Ca₄Al₃Sn [Pmm2] | DFT (r2SCAN) | N(E_F) including spin-orbit coupling: 0.52 per eV per atom
MgTiAu₄ [P4/mmm] | DFT (r2SCAN) | N(E_F) including spin-orbit coupling: 0.40 per eV per atom